First-principles data

Formula  Symmetry  System  Method  Result
ZnGePAs  #160  +2% (0001) biaxial strain  vdW-DF-cx  DOS near EF (about ±0.2 eV) 0.230 states/eV per atom; average band velocity magnitude at EF 4.162 10⁵ m/s
CuKF2  #123  -  optB88-vdW  atomic volume 15.4 Å³ per atom
Sn4GeSi7  #8  +2% [010] uniaxial strain  GFN1-xTB (tight binding)  atomic volume 25.2 Å³ per atom
Mo5W  #12  -  DFT (r2SCAN)  DOS near EF (about ±0.2 eV) 0.523 states/eV per atom